At the HSE06 hybrid DFT level, vanadium-site lanthanum in scheelite-type ScVO4 in I41/a (1 in 8) (remark: doubtful: it includes the strain energy of another functional's geometry) shows an energy of substitution of 4.32 eV.

At the rev-vdW-DF2 level, Cl substituting for N in wurtzite AlN in P63mc (1 in 36) (remark: doubtful: it includes the strain energy of another functional's geometry) shows an energy of substitution of 7.81 eV.

At the DFT (PBEsol) level, selenium-site antimony (next to 1 Ag, 2 Al and 1 Sn) in AgAlSnSe4 in Imma (1 in 16) shows an energy of substitution of 1.76 eV.

At the MACE-MPA-0 (machine-learned potential) level, nickel-site tungsten in A15 V3Ni (1 in 8) shows an energy of substitution of 0.66 eV.

At the DFT-LDA level, indium-site germanium (next to 3 Cu and 7 Ni) in Ni5Cu3In4 in P2/m (1 in 8) (remark: doubtful: it includes the strain energy of another functional's geometry) shows an energy of substitution of -0.99 eV.

At the HSE06 hybrid DFT level, silicon-site antimony (next to 4 Si) in ordered Sn0.125Ge0.25Si0.625 in I-42m (1 in 25) (remark: doubtful: it includes the strain energy of another functional's geometry) shows an energy of substitution of 1.33 eV.

According to DFT (PBEsol), molybdenum-site vanadium (next to 4 Mo and 4 Nb) in Nb2WMo4 in R3m (1 in 16) has an energy of substitution of 0.01 eV.

According to DFT (PBEsol), zinc-site cadmium in Ir3Zn in I4/mmm (1 in 8) has an energy of substitution of 1.25 eV.

According to SCAN+rVV10, arsenic-site nitrogen in SC16 GaAs (1 in 16) (remark: doubtful: it includes the strain energy of another functional's geometry) has an energy of substitution of 0.93 eV.

According to HSE06 hybrid DFT, nickel-site iron in HfNiSi2 in P4/nmm (1 in 8) has an energy of substitution of 1.19 eV.

According to PET-OMat-S (machine-learned potential), selenium-site sulfur (6-fold site) in CsCuZrSe3 in Cmcm (1 in 18) has an energy of substitution of -0.27 eV.

At the DFT (PBEsol) level, bismuth-site zinc in Bi4Si3O12 in I-43d (1 in 8) shows an energy of substitution of 2.36 eV.

At the r2SCAN+D3(BJ) level, indium-site titanium (site 2 of 2) in In3Te4 in R-3m (1 in 12) shows an energy of substitution of -0.59 eV.

At the PET-OMat-S (machine-learned potential) level, thallium-site cadmium in K2TlInO4 in P2/m (1 in 6) shows an energy of substitution of 0.20 eV.

According to r2SCAN+rVV10, sulfur-site oxygen in Cu3NbS2Te2 in Cmm2 (1 in 8) has an energy of substitution of -0.60 eV.

At the DFT-LDA level, bismuth-site iridium in paraguanajuatite (Bi2Se3) (1 in 14) (remark: doubtful: it includes the strain energy of another functional's geometry) shows an energy of substitution of 1.13 eV.

At the PET-MAD-S 1.6 (machine-learned potential) level, Li substituting for Ti in CaTi2O4 in Cmcm (1 in 12) shows an energy of substitution of 0.01 eV.

At the HSE06 hybrid DFT level, cobalt-site copper in Co3Si in P63/mmc (1 in 18) shows an energy of substitution of 0.01 eV.

According to rMS-RPBEl, Hg substituting for Al (site 4 of 6) in IrPtNi4Al6 in P1 (1 in 18) (remark: doubtful: it includes the strain energy of another functional's geometry) has an energy of substitution of 2.38 eV.

According to r2SCAN+rVV10, Li substituting for Cu in Au3Cu2 in I4/mmm (1 in 10) (remark: doubtful: it includes the strain energy of another functional's geometry) has an energy of substitution of -0.98 eV.

At the DFT (PBEsol) level, silicon-site cobalt (site 4 of 7) in ordered Sn0.1Ge0.2Si0.7 in Imm2 (1 in 35) shows an energy of substitution of 1.15 eV.

According to HSE06 hybrid DFT, magnesium-site zinc (4-fold site) in Mg3Nb6O11 in P-3m1 (1 in 6) has an energy of substitution of 2.46 eV.

At the r2SCAN meta-GGA level, niobium-site gold (site 1 of 2) in triclinic BiNbO4 (1 in 4) shows an energy of substitution of 11.40 eV.

At the r2SCAN meta-GGA level, silver-site magnesium in AgCuGa4 in P4/mmm (1 in 4) shows an energy of substitution of 0.23 eV.

According to N12, palladium-site platinum in Sc3Pd2Zn7 in C2/m (1 in 6) (remark: doubtful: it includes the strain energy of another functional's geometry) has an energy of substitution of -0.27 eV.

At the r2SCAN+rVV10 level, carbon-site oxygen in rhombohedral Ni3C (1 in 8) shows an energy of substitution of -0.74 eV.

At the r2SCAN meta-GGA level, carbon-site oxygen in SrMo2Si2C in P4/mmm (1 in 4) shows an energy of substitution of -2.98 eV.

At the r2SCAN meta-GGA level, Pb substituting for Sn (site 1 of 2) in LaRh4Sn6 in I-42m (1 in 18) shows an energy of substitution of 0.62 eV.

According to DFT (PBEsol), phosphorus-site chlorine in HfZrAsP in P-6m2 (1 in 8) has an energy of substitution of 1.96 eV.

At the AM05 level, iridium-site zinc (site 1 of 2) in NbIr in Pmma (1 in 12) (remark: doubtful: it includes the strain energy of another functional's geometry) shows an energy of substitution of 1.03 eV.

At the rMS-RPBEl level, Ca substituting for Sr (16-fold site) in Sr3Ag11 in C2/m (1 in 6) (remark: doubtful: it includes the strain energy of another functional's geometry) shows an energy of substitution of -0.04 eV.

At the HSE06 hybrid DFT level, indium-site zinc in InCuHfSe3 in Cmcm (1 in 6) (remark: doubtful) shows an energy of substitution of 1.28 eV.